Computed values

Sr2ZrFeO6 (Fm-3m, no. 225)
functional: MS-B86bl
remark: doubtful
cell volume per atom: 12.5 Å^3/atom